DFT-PBEsol predicts that MnCoPtNi [#47] has a lowest zone-centre optic mode frequency (negative when imaginary) of 156.5 1/cm.
r2SCAN+SOC gives GaAl₅Sb₅As [#8] a V/N of 28.2 Å³/atom.